Computed values

crystal & system & functional & remark & result \\
\hline
Si(100)-(2×1), with one OH and one H on each dimer, and every OH on the same side of the row & etch step (*Si)2(*SiH)Si(OH) + HBr(g) → (*Si)2(*SiH)SiBr + H2O(g) (HBr replacing OH), 1.18 nm² cell & rev-vdW-DF2//r2SCAN+rVV10 & r2SCAN+rVV10 missed its lab check on barriers; a higher saddle may lie on the way; the saddle covers only a later part of the step; the saddle covers only part of the step & reverse activation energy from the adsorbed products 0.57 eV \\
α-cristobalite SiO$_2$(101) with 4.9 Q3 silanols (single Si-OH) per nm² & reaction O-SiH(NMe2)2* + H2O → O-SiH(NMe2)(OH)* + HNMe2 (co-reactant's ligand exchange; following O-H* + SiH(NMe2)3 → O-SiH(NMe2)2* + HNMe2; the grafted Si is bonded to one O of the surface), 1.63 nm² slab cell & ωB97M-V//r2SCAN+rVV10 with a CCSD(T) cluster correction & r2SCAN+rVV10 missed its lab check on barriers; a higher saddle may lie on the way; other bonds change too; the by-product is still bonded & reverse activation energy from the adsorbed products 0.59 eV \\
fluorinated α-Al2O3(0001), with 5.1 terminal F and 5.1 bridging F per nm² & etch step *AlF2 + HF(g) → *AlF2-F + H (on 1 O) (HF splitting its H-F bond), 1.37 nm² cell & r2SCAN+rVV10 & not checked against measurements; a higher saddle may lie on the way; other bonds change too; the product isn't quite the equation's & E$_a$,rev 0.29 eV \\
(0001)-oriented β-Si$_3$N$_4$ covered by NH$_2$ and NH species at respective areal densities of 6.0 and 6.0 per nm² & etch step (*N)2(*NH)Hf(NH2) + HF(g) + H2O(g) → (*N)2(*NH)HfF + H2O(g) + NH3(g) (HF replacing NH2, with H2O as the proton's relay; Hf in place of the reacting Si atom; the site also has a dative bond to *NH), periodic slab with a lateral area of 1.50 nm² & r2SCAN+rVV10 & this method missed its lab check on barriers; a barrierless path may exist; a higher saddle may lie on the way; the saddle covers only a later part of the step; the saddle covers only part of the step; the saddle may be that of another motion & reverse activation energy relative to the adsorbed products 0.13 eV \\
a Ge dangling bond (backed by two Ge and one Si) near the interface of SiO2 on relaxed Si0.25Ge0.75(001) & 0.5 Å into the Si0.25Ge0.75 from interface 2, total charge +1, reaction: Ge-H + H in a bond of the channel → bare Ge + H2 & r2SCAN & one path at one site in one model; the same calculation in HSE06 missed its lab check & E$_a$,rev 0.82 eV \\
a-Si$_2$N$_2$O slab carrying 1.7 NH$_2$, 3.4 OH and 3.4 NH per nm² of surface & etch step (*NH)2(*O)Si(OH) + HCl(g) → (*NH)(*O)SiCl(OH) + *NH2 (HCl breaking the Si-N back bond), Si site, starting coordination 2 O (1.62, 1.66 Å) + 2 N (1.70, 1.73 Å), rupture of the 1.73 Å bond, lateral cell area 1.18 nm² & HSE06-D3(BJ)//r2SCAN+rVV10 & r2SCAN+rVV10 missed its lab check on barriers; a higher saddle may lie on the way; its edge-sharing tetrahedra may be unusually reactive; one patch of a glass that a learned potential made; one site of one small amorphous model; the saddle covers only a later part of the step; the saddle covers only part of the step; the surface is metastable, as it has a lower form & E$_a$,rev 0.63 eV \\
hydroxylated monoclinic HfO$_2$ ($\bar{1}$11) surface with 2.3 terminal OH/nm² and 2.3 bridging OH/nm² & etch step *Hf + *OH + HCl(g) → *Hf-Cl + H2O(g) (HCl turning OH into H2O), lateral cell area of 1.31 nm² & r2SCAN+rVV10 & not checked against measurements; a barrierless path may exist; a lower path may exist; other bonds change too & reverse activation energy from the adsorbed products 0.86 eV \\
Si dangling bond with two C back-bonds and one N back-bond near the nitridated SiO$_2$/4H-SiC(11$\bar{2}$0) interface & 0.6 Å into the 4H-SiC from interface 1, total charge 0, reaction: Si• + HCl → Si-Cl + H & HSE06 & one path at one site in one model; the products have a lower arrangement; not checked against measurements & E$_a$,rev 0.43 eV \\
oxygen vacancy (V_O) in the vicinity of the Si$_4$O$_5$N$_2$/Si(001) interface & 0.3 Å into the amorphous Si4O5N2 from interface 1, total charge 0, reaction: Si-Si + NH3 → Si-NH2 + H-Si & HISS & one path at one site in one model; an end point may not be fully relaxed; more than one step, with one saddle converged; not checked against measurements & E$_a$,rev 3.19 eV \\
SiO2 on Si0.75Ge0.25(001) strained to Si & Si dangling bond (backed by two Si and one Ge, a centre of the Pb family) near the interface, 0.9 Å into the Si0.75Ge0.25 from interface 1, total charge +1, reaction: Si-H → bare Si + H in a nearby bond & r2SCAN & one path at one site in one model; more than one step, with one saddle converged; the products have a lower arrangement; the same calculation in HSE06 missed its lab check & E$_a$,rev 0.64 eV \\
Si$_{0.5}$Ge$_{0.5}$(100) 2×1 with a single F bonded to each dimer atom & etch step F(g) → F (on its neighbour Ge), with none of the surface's bonds parted (the first reaction of F• near the Ge-Ge back bond of (*Ge)GeF3; once the site has reacted with 2 F2), lateral cell area of 1.22 nm² & r2SCAN+rVV10 & this method missed its lab check on barriers; a barrierless path may exist; a lower path may exist; another bond may react more easily; its electronic state is in doubt; one random arrangement of the alloy; semilocal DFT tends to lower or remove radicals' barriers; the etchant has already bound at the start; the product is barely a minimum; the saddle covers only part of the step; the saddle may be that of another motion & reverse reaction barrier 0.02 eV \\
an O vacancy near the interface of amorphous Al2O3 on amorphous InGa3Zn2O8 & 0.7 Å into the amorphous Al2O3 from interface 1, total charge 0, reaction: the O vacancy + H2 → 2 H on its cations & r2SCAN & one path at one site in one model; not checked against measurements & E$_a$,rev 2.12 eV \\
a Si dangling bond (backed by two Si and one O) near the interface of HfO2/SiO2 on Si(001) & 0.5 Å into the Si from interface 4, the lower (001) face of Si against SiO2, total charge +1, reaction: Si-F → bare Si + F in a nearby bond & HSE06 & one path at one site in one model; not checked against measurements & E$_a$,rev 1.16 eV \\
a Si dangling bond (backed by two N and one O) near the interface of Si2N2O on Si(001) & 3.4 Å into the amorphous Si2N2O from interface 2, total charge 0, reaction: Si-F + H2O → Si-OH + HF & r2SCAN+rVV10 & one path at one site in one model; the end differs between HSE06 and r2SCAN; not checked against measurements & E$_a$,rev 0.06 eV; reaction energy ΔE$_r$ (E$_{FS}$ − E$_{IS}$) 1.41 eV \\
MgO(100) (clean surface) & etch step *OH + *OH → *O + H2O(g) (H2O forming from OH and a neighbouring OH; once the site has reacted with 2 HBr), periodic slab with a lateral area of 1.41 nm² & rev-vdW-DF2//r2SCAN+rVV10 & not checked against measurements; a higher saddle may lie on the way; the initial surface may have a lower form; the saddle covers only a later part of the step; the saddle covers only part of the step & reverse activation energy relative to the adsorbed products 0.81 eV \\
OH/4H-SiC(0001) (1 OH per surface Si site) & etch step (*C)3Si(OH) + H2O(g) + H2O(g) → (*C)2Si(OH)2 + *CH + H2O(g) (H2O breaking the Si-C back bond, with a second H2O as the proton's relay), periodic slab with a lateral area of 0.98 nm² & r2SCAN+rVV10 & this method missed its lab check on barriers; a higher saddle may lie on the way; on the hexagonally stacked one of this polytype's two terraces; the saddle covers only a later part of the step; the saddle covers only part of the step & reverse activation energy relative to the adsorbed products 2.23 eV \\